DFT results

Crystal  Space group  System  Theory  Remark  Theoretical band gap [eV]  experiment
ordered Ge₀.₅Si₀.₅O₂  I4̄m2  -  DFT-LDA  -  3.17  -
rocksalt scandium(III) nitride  -  -  r²SCAN  -  0.33  band gap = 0.9 eV
cubic aluminium antimonide  -  -  PBE0@PBE  -  2.38  band gap = 1.58 eV (zincblende, 300 K)
MgH₄O₂Cl₂  C2/m  +2.25% [001]/[010] shear strain  GW (G0W0 from PBE)  -  8.34  -
TiCoCuAl  P4mm  under uniaxial strain of +1% in the [100] direction  GGA-PBE  -  0.00  -
VNbN₂  P6₃/mmc  -  vdW-DF2  -  0.00  -
zincblende gallium(III) antimonide  -  -  TASK  -  0.81  band gap = 0.67 eV (zincblende, 300 K)
zinc orthogermanate  I4̄2d  -  HSE06@PBE  -  3.84  Zn2GeO4 (willemite, R-3): band gap = 4.6 eV
InYAl₂N₄  Cm  -  HSE06@PBE  -  2.64  -
Pb₂BiNbO₆  Pmm2  keeping the Ba₂BiNbO₆ lattice  revTPSS  -  1.34  -
ordered Ge₀.₅Si₀.₅S₂  I4̄  under uniaxial strain of +3% in the [001] direction  PBE0@PBE  -  4.06  -
Zn3SeTe2  I-4m2  -1.2% uniaxial strain along [001]  PBE0@PBE  -  2.73  -
Ga4Te3S  P3m1  -  LDA (VWN)  -  0.35  -
ordered NiGe₀.₂₅Si₀.₇₅  P2₁  (001) in-plane biaxial strain of -3%  GGA-PBE  -  0.00  -
TiTaO4  Cmmm  -  PBEsol+U  -  0.00  -
TiSi₂O₆  C2/c  -  HSE  -  5.09  -
ordered GaSe₀.₂₅S₀.₇₅  P3m1  (0001) in-plane biaxial strain of -1.6%  HSE06@PBE  -  2.25  -
trigonal Te  P3221  at 1 GPa  DFT-LDA  -  0.00  Te (hexagonal, P3121) at ambient pressure: band gap = 0.33 eV
TaVO₅  P2/m  10 GPa  r2SCAN0  -  2.53  -
MgZnAs2O7  C2  C2 order with 100% unlike pairs  PBEsol+D3  doubtful: the cell's symmetry or starting geometry may have kept it from a lower structure  2.62  -
CdLaScO₄  I4mm  -  LAK  -  1.23  -
ordered Ga₀.₇₅Al₀.₂₅P  P3m1  -  GW (G0W0 from PBE)  doubtful: the step to a band edge, which was taken from another method's bands, may not hold here  2.07  -
RuCo  P3m1  -  revPBE  -  0.00  -
Au₂ZnSnSe₄  Ama2  -  r²SCAN  -  0.00  -